Calculated properties

crystal & symmetry & system & method & remark & result & expt. \\
\hline
trigonal silver fulminate (AgNCO) & R-3 & Hg substituting for Ag, 1 in 6 & DFT (LDA) & doubtful: it includes the strain energy of another functional's geometry & ΔE_sub 0.83 eV & - \\
MoTiSiC3 & P3m1 & - & DFT-r2SCAN & - & N(E) within ~0.4 eV of E_F 0.229 states/eV per atom & - \\
Ta-Co-Al compound Ta2Co2Al & P4/mbm & - & DFT-r2SCAN & - & N(E) within ~0.4 eV of E_F 0.562 states/eV per atom & - \\
V-Mo-Ni compound VMoNi14 & Imm2 & - & DFT-r2SCAN & - & formation energy per atom 0.01 eV per atom & - \\
gadolinium boride GdB2 & - & (11-20) surface slab, thickness of about 8 Å, with substitution of the outermost Gd by Hf & DFT-PBEsol & - & N(E) within ~0.2 eV of E_F 0.562 states/eV per atom; spin polarisation in the vicinity of the Fermi level -14.58 %; largest single-site spin moment (m_max) 6.957 Bohr magnetons & - \\
bismuth selenide Bi3Se4 & R-3m & Mg incorporated on the Bi sublattice (MgBi) (site 1 of 2), substitution level 1/12 & rVV10 & - & ΔE_sub -1.90 eV & - \\
NaCl-type UN & - & - & DFT-PBEsol & - & unit cell dimension a 4.811 Å; ρ 15.03 g/cm3; avg. NN distance r_NN 2.406 Å; mean separation ⟨d⟩ between uranium and its 6 closest neighbors 2.406 Å & a = 4.88 Å (face-centred cubic), density 14.3 g/cm³ (298 K) \\
indium gallium aluminum phosphide In3Ga2Al3P8 & Pm & - & PET-OMat-S+D3(BJ) (machine-learned potential) & - & G_VRH 39.64 GPa; E_VRH 101.4 GPa; Poisson's ratio (Hill) 0.279; Vickers hardness (empirical model) 5.985 GPa & - \\
hafnium niobium titanium carbide HfNbTi3C5 & R3m & neutral Ti-on-Nb antisite defect (TiNb), 40-atom supercell & SG4 & - & N(E) within ~0.4 eV of E_F 0.211 states/eV per atom & - \\
lanthanum lutetium aluminum oxide LaLu2AlO6 & Pmn2_1 & (010)-oriented surface, t_film = 11.1 Å & r2SCAN+D3(BJ) & - & E_vac − E_VBM 4.87 eV & - \\
wurtzite-derived MgGeN2 & - & Zn incorporated on the Ge sublattice (ZnGe), substitution level 1/8 & DFT-r2SCAN & - & net spin magnetisation per cell 2 Bohr magnetons; largest single-site spin moment (m_max) 0.407 Bohr magnetons & - \\
niobium tungsten molybdenum carbide NbW3Mo2C3 & P3m1 & Ti incorporated on the Nb sublattice (TiNb), substitution level 1/4 & r2SCAN+rVV10 & - & ΔE_sub -0.72 eV & - \\